Computed values

crystal; case; functional; remark; result
the aqueous cleavage of the Si-N bond of Si(OH)3-NHSiH3 (a cluster model of silicon nitride) by OH⁻; 3 further explicit waters, etchant at 1 mol/L, associative path; ωB97M-V/SMD//B3LYP-D4; "this method missed its lab check; ωB97M-V's Si-N barriers are far below those from measured etch rates"; "contribution of the gas-phase electronic energy to Δ‡G at T = 25 °C 47.2 kJ/mol; continuum solvation contribution to the Gibbs energy of activation at 25 °C 5.5 kJ/mol; ΔZPVE term in ΔG‡ (25 °C) -3.5 kJ/mol; thermal enthalpy part of the Gibbs energy barrier at 25 °C -5.4 kJ/mol; −TΔS contribution to ΔG‡ at 25 °C 13.2 kJ/mol"
amorphous In-Ga-Zn oxide (In:Ga:Zn = 1:3:2); "O atom (bonded to 1 In, 2 Ga and 1 Zn; to 2 Ga and 1 Zn without the defect; 2.84 Å from the defect) at an O vacancy holding two H (charge +2; as one H on metal and a hydroxyl; the missing O was bonded to 2 Ga and 1 Zn; nearest metals Ga at 1.9 Å, Ga at 2.0 Å, Zn at 2.9 Å, Ga at 3.3 Å and Ga at 3.3 Å)"; HSE06 on r2SCAN geometries; "such values missed their lab check; a learned potential made the glass"; ¹⁷O C_Q -3.91 MHz
Si(100)-(2×1), with one H on each dimer atom; reaction Si-H* + Mo(PhEt)2 → Si-Mo(PhEt)(PhEt·H)* (Mo(PhEt)2 = bis(ethylbenzene)molybdenum), 1.18 nm² cell, gas at 10 Pa; transition-state theory on optB88-vdW//r2SCAN+rVV10; "r2SCAN+rVV10 missed its lab check on sticking probabilities; a lower path may exist; an electron probably moves on adsorption; crowded by its periodic images; the saddle may be that of another motion"; "Arrhenius activation energy of the reaction from the adsorbed state at 250 °C 1.35 eV; log10 of the rate constant from the adsorbed state in s⁻¹ at 250 °C -0.7"
isolated H adatom on an unsupported GaSe monolayer; -; r2SCAN+rVV10; "the same atoms are lower as another defect; one charge is never the lowest in HSE06 (negative U); such values missed their lab check"; "transition level ε(+/0) measured from the VBM 1.53 eV; transition level ε(+/0) measured down from the CBM 1.06 eV; (+1/0) charge transition level relative to the vacuum level -4.55 eV; transition level ε(0/−) measured from the VBM 1.60 eV; transition level ε(0/−) measured down from the CBM 0.99 eV; (0/-1) charge transition level relative to the vacuum level -4.48 eV"